Calculated properties

r²SCAN+rVV10 with independent particles and HSE06's gap run on β-TaON (No. 14), gap: HSE06, wavelength: 450, thickness: 500 finished: spread of the onset of absorption between polarisations = 0.24 eV, absorption coefficient at 450 nm = 0.00 per μm, limiting solar efficiency of a film 500 nm thick = 1.4 %, electronic permittivity by independent particles = 7.19, Abbe number = 16.8
r²SCAN with independent particles and HSE06's gap run on Hg2SiO4 (Pnma), gap: HSE06, wavelength: 589, thickness: 500 finished: spread of the onset of absorption between polarisations = 0.19 eV, absorption coefficient at 589 nm = 0.00 per μm, limiting solar efficiency of a film 500 nm thick = 8.2 %, electronic permittivity by independent particles = 3.72